Computed values

| compound | space group | system | method | computed energy gap [eV] |
|---|---|---|---|---|
| orthorhombic Y2Rh2Zn intermetallic | No. 71 | - | r2SCAN | 0.00 |
| Si7C | I-42m | (100) surface, 12.9 Å film | HSE06 | 0.41 |
| BaSrBi4O12 | C2/m | - | vdW-DF3-opt1 | 1.32 |
| tetragonal zirconium platinum germanide (ZrPt7Ge2) | No. 139 | (100) surface plane, film 8.0 angstroms in thickness | r2SCAN+D3(BJ) | 0.00 |